{"compound": "In5Ca3Br12", "space_group": "P-62m", "method": "r²SCAN+rVV10", "field gradient Vzz (Ca) [×10²¹ V/m²]": -0.79, "field gradient's asymmetry (Ca)": 0.11, "quadrupole coupling size (Ca) [MHz]": 0.784, "highest NQR line (Ca) [MHz]": 0.168}
{"compound": "GaPtScSi", "space_group": "C2/m", "method": "DFT-r2SCAN", "formation energy [eV per atom]": -0.93}
{"compound": "RhCeSi2", "space_group": "Cmcm", "method": "DFT-r2SCAN", "density [g/cm³]": 6.71}
{"compound": "BaZrWO6", "space_group": "P-31c", "method": "DFT-r2SCAN", "quadrupole coupling size (O) [MHz]": 1.16, "highest NQR line (O) [MHz]": 0.331}
{"compound": "Fr2IBr", "space_group": "R-3m", "method": "r²SCAN+rVV10", "field gradient Vzz (Br) [×10²¹ V/m²]": -0.74, "field gradient's asymmetry (Br)": 0.00, "quadrupole coupling size (Br) [MHz]": 5.52, "highest NQR line (Br) [MHz]": 2.76}
{"compound": "PaScS3", "space_group": "Cmcm", "method": "DFT-r2SCAN", "electron density of states mass [m_e]": 5.1, "effective density of conduction states at 300 K [per cm³]": 2.9e+20, "distance to the next conduction band of its spin [eV]": 0.03, "hole mass [m_e]": 3.9, "hole density of states mass [m_e]": 7.6, "effective density of valence states at 300 K [per cm³]": 5.3e+20}
{"compound": "Al2Ga2Ba", "space_group": "I4/mmm", "method": "DFT-r2SCAN", "absorption of a small sphere in water (400 to 700 nm) [μm²/μm³]": 10, "absorption of a small sphere in water (700 to 1350 nm) [μm²/μm³]": 4.8}
{"compound": "BaSrAuN", "space_group": "Cmcm", "method": "r²SCAN shifted to the HSE06 gap+SOC", "refractive index at long wavelengths": 4.47, "electronic permittivity": 20.0, "refractive index at 589 nm": 2.72, "birefringence at long wavelengths": 1.218, "birefringence at 589 nm": 1.242, "onset of direct absorption at 1 per μm [eV]": 0.22}
{"compound": "Cs2SiO2(OH)2", "space_group": "P-1", "method": "DFT-r2SCAN", "hole mass (at 6° from [10−1]) [m_e]": 4.2, "hole mass (at 8° from [1−11]) [m_e]": 22, "hole mass (at 19° from [110]) [m_e]": 49}
{"compound": "Al3AuY", "space_group": "Pnma", "method": "DFT-r2SCAN", "states at the Fermi level [per eV per atom]": 0.28}
{"compound": "Na2Pu2TiSe6", "space_group": "C2/m", "method": "r²SCAN+rVV10", "band centre from the Fermi level (filled shells, Se 4p) [eV]": -2.91}
{"compound": "SnY2Ge2", "space_group": "Cmmm", "method": "DFT-r2SCAN", "states at the Fermi level [per eV per atom]": 0.46}
{"compound": "In3Sc2YSe6", "space_group": "C2/m", "method": "r²SCAN+rVV10", "electron density of states mass [m_e]": 2.2, "effective density of conduction states at 300 K [per cm³]": 8.4e+19, "distance to the next conduction band [eV]": 0.03, "hole mass [m_e]": 0.22, "hole density of states mass [m_e]": 0.26, "effective density of valence states at 300 K [per cm³]": 3.3e+18}
{"compound": "Ba2Fe2As4O11", "space_group": "I4/mcm", "method": "r²SCAN+U", "electrons per atom (filled shells, As 4p)": 1.8, "band centre from the valence band top (filled shells, As 4p) [eV]": -3.73, "electrons per atom (filled shells, O 2p)": 5.1, "band centre from the valence band top (filled shells, O 2p) [eV]": -2.85}
{"compound": "AlAg2Pd8", "space_group": "C2/m", "method": "DFT-r2SCAN", "volume [Å³ per atom]": 15.2}
{"compound": "LaMg4Ni", "space_group": "Pmma", "method": "DFT-r2SCAN", "elastic constant (C11) [GPa]": 54.2, "elastic constant (C12) [GPa]": 48.7, "elastic constant (C13) [GPa]": 34.9, "elastic constant (C22) [GPa]": 55.4, "elastic constant (C23) [GPa]": 38.4, "elastic constant (C33) [GPa]": 71.5}